Task: estimate the OFR2 result for Ni3Ag in Pm-3m, cubic.
Answer: volume 11.9 Å³/atom

Task: estimate the r²SCAN result for CrPtAl in P63/mmc, hexagonal (remark: not the ground state).
Answer: formation energy -0.65 eV/atom

In the lab, Cu2CdSnSe4 (tetragonal, I-42m) shows a density of 5.75 g/cm³.
Q: What does rev-vdW-DF2 give for Cu2CdSnSe4 in C2?
A: The density is 6.758 g/cm³, the mean distance to the nearest neighbour is 2.593 Å, the lattice constant a is 7.837 Å, the lattice constant b is 7.837 Å, the lattice constant c is 6.666 Å and the β of the conventional cell is 126.0 °.

Task: estimate the MACE-MPA-0 (machine-learned potential) result for Ba5As3 in P63/mcm, hexagonal (+1.5% (0001) biaxial strain).
Answer: energy relative to the unstrained cell 3.223 meV/atom and mean in-plane stress, positive in tension 0.887 GPa

Task: estimate the MACE-MPA-0 (machine-learned potential) result for HgAl4P4Te in R3m.
Answer: formation energy -0.45 eV/atom

Q: What does PBEsol+DMFT give for LiCoSe2 in R-3m, rhombohedral?
A: The largest lasting moment of a d shell in the paramagnet is 0.027 μB and the largest instantaneous moment of a d shell is 1.293 μB.

Task: estimate the r²SCAN result for Cs2PdHgBr6 in I4/mmm, tetragonal.
Answer: volume 34.8 Å³/atom

Task: estimate the MS-PBEl result for He in Fm-3m, cubic.
Answer: mean electron effective mass 1.15 m_e

Task: estimate the HSEsol+SOC result for Sc4Ag2NiAl in R-3m, rhombohedral.
Answer: density of states within about 0.2 eV of the Fermi level 0.592 states/eV per atom

Task: estimate the HSE06 result for Ti2IrCo in R-3m, rhombohedral.
Answer: calculated band gap 0.00 eV

Task: estimate the r²SCAN result for NiGe2 in Fm-3m, cubic.
Answer: formation energy -0.12 eV/atom

Q: What does vdW-DF2 give for ZrSe2 in R-3m, rhombohedral (at the lattice parameters of SnSe2)?
A: The bulk modulus is 22 GPa.

Task: estimate the r²SCAN result for FePt3Ni12 in P4/mmm, tetragonal.
Answer: density of states within about 0.4 eV of the Fermi level 1.021 states/eV per atom, spin polarisation near the Fermi level -68.47 % and largest spin moment on one atom 3.137 μB

Q: What does GGA-PBEsol give for TaCo2Al5 in I4/mmm, tetragonal (external pressure of 3 GPa)?
A: The reflectance at 589 nm is 56.32 %, the refractive index at 589 nm is 3.674, the extinction coefficient at 589 nm is 3.435, the refractive index at 193 nm is 1.650 and the extinction coefficient at 193 nm is 2.680.

Q: What does GGA-PBEsol give for Sc3PtCu2 in P4/mmm, tetragonal?
A: The formation energy is -0.59 eV/atom.

Q: What does GGA-PBEsol give for Sn4Cd2S3Te3 in Pm, monoclinic?
A: The mean distance from the Cd site to its 6 nearest neighbours is 2.918 Å.